First-principles data

With DD-PBE0 on HSE06 geometries, we obtain for a Ti–F defect pair (Ti_{Si}–F_{C}) in 4H-carborundum (4H polytype, charge 0, spin 1/2, on the hexagonal site of Si and the quasi-cubic site of C, about Cs symmetry, nucleus: Ti with 3 C at 1.99 to 2.08 Å and 1 F at 2.02 Å, part of the defect and with the most spin) (remark: not checked against measurements) a quadrupole coupling eQVzz/h of ⁴⁷Ti of 22.9 MHz.
Calculations on Pd on the Ti site (Pd_{Ti}) in rutile titanium(IV) oxide (P4_2/mnm) (charge -1, spin 1/2, about D2h symmetry, nucleus: Ti with 6 O at 1.88 to 2.01 Å, 2.91 Å from the atom with the most spin, mean of 2 alike) with HSE06 hybrid DFT (remark: not checked against measurements) yield a quadrupole coupling eQVzz/h of ⁴⁷Ti of 21.6 MHz and a field-gradient asymmetry η of 0.66.
With PBEsol on HSE06 geometries, we obtain for Re on the Ti site (Re_{Ti}) in tetragonal strontium titanium trioxide (charge +2, spin 1/2, about C1 symmetry, nucleus: Ti with 6 O at 1.89 to 2.01 Å, 3.95 Å from the atom with the most spin) (remark: not checked against measurements; some of the distortion may be the host's own) a quadrupole coupling eQVzz/h of ⁴⁷Ti of 9.40 MHz.